At the DFT (LDA) level, Y3O (yttrium oxide) (No. 182) shows a DOS near E_F (about ±0.4 eV) of 1.153 states/eV per atom.
At the DFT-r2SCAN level, Al-site Si (Si_Al) (site 2 of 3) in InAl3N2P2 (No. 156) (1 in 12) shows a DOS near E_F (about ±0.4 eV) of 0.135 states/eV per atom.
According to DFT-r2SCAN, Bi-site Ge (Ge_Bi) (5-fold site) in SrPd2Bi2 intermetallic (No. 2) (1 in 12) has a DOS near E_F (about ±0.4 eV) of 0.450 states/eV per atom.
According to HSE12s, S-site As (As_S) (site 1 of 8) in Hf2ZrNbS8 (hafnium zirconium niobium sulfide) (No. 156) (1 in 24) has a DOS near E_F (about ±0.4 eV) of 0.242 states/eV per atom.
According to DFT-HSE06, Al-site Fe (Fe_Al) (site 1 of 3) in Pt2NiAl3 intermetallic (No. 115) (1 in 12) (remark: doubtful: the cell isn't fully relaxed) has a DOS near E_F (about ±0.4 eV) of 0.362 states/eV per atom, a spin polarization ratio near the Fermi energy of -10.87 %, a cell spin magnetic moment of 7.445 μB and a maximum local spin moment of 3.596 μB.
At the rVV10 level, Te-site As (As_Te) (site 3 of 3) in Hf2Nb2S5Te3 (No. 6) (1 in 6) shows a DOS near E_F (about ±0.4 eV) of 0.473 states/eV per atom.
At the TM level, Sr3Cu2O7 (strontium copper oxide) (No. 139) shows a DOS near E_F (about ±0.4 eV) of 0.531 states/eV per atom.
At the DFT-PBEsol level, a neutral missing Zr atom (V_Zr) in ZrNb2N3 (zirconium niobium nitride) (No. 155) (48-atom cell) shows a DOS near E_F (about ±0.4 eV) of 0.330 states/eV per atom.
According to DFT-HSE06, Pt-site Ni (Ni_Pt) in CoPtGe4 (cobalt platinum germanide) (No. 166) (1 in 4) has a DOS near E_F (about ±0.4 eV) of 0.222 states/eV per atom.
At the WC level, a neutral Cu-on-Sc antisite in CaScCu2Ge2 (P-3m1) (24-atom cell) shows a DOS near E_F (about ±0.4 eV) of 0.398 states/eV per atom.
According to SOGGA, Pt-site Bi (Bi_Pt) (site 1 of 2) in VPt3S8 (vanadium platinum sulfide) (No. 164) (1 in 9) has a DOS near E_F (about ±0.4 eV) of 0.320 states/eV per atom, a spin polarization ratio near the Fermi energy of 55.76 % and a maximum local spin moment of 1.224 μB.
At the DFT-PBEsol level, Sr2NiGe (strontium nickel germanide) (No. 160) shows a DOS near E_F (about ±0.4 eV) of 0.847 states/eV per atom.
At the WC level, Pd substituting for Zn (6-fold site) in SrZn5 (P6/mmm) (1 in 30) shows a DOS near E_F (about ±0.4 eV) of 0.397 states/eV per atom.
According to BEEF-vdW, vanadium-site Mn (Mn_V) in V2Cl3Br3 (No. 189) (1 in 6) has a DOS near E_F (about ±0.4 eV) of 0.586 states/eV per atom, a spin polarization ratio near the Fermi energy of 97.47 %, a cell spin magnetic moment of 14 μB and a maximum local spin moment of 4.112 μB.
At the DFT-HSE06 level, C-site O (O_C) in Ti2VCN2 (No. 107) (1 in 5) shows a DOS near E_F (about ±0.4 eV) of 0.193 states/eV per atom, a spin polarization ratio near the Fermi energy of -23.17 %, a cell spin magnetic moment of 8.465 μB and a maximum local spin moment of 1.623 μB.
At the DFT-r2SCAN level, Ca2Ni4InSb3 (calcium nickel indium antimonide) (No. 21) shows a DOS near E_F (about ±0.4 eV) of 0.527 states/eV per atom.